{"formula": "MnIBr", "sg": "P2221", "case": "transition: Néel", "xc": "r2SCAN linear response, Monte Carlo", "Néel temperature from linear-response theory [K]": 132}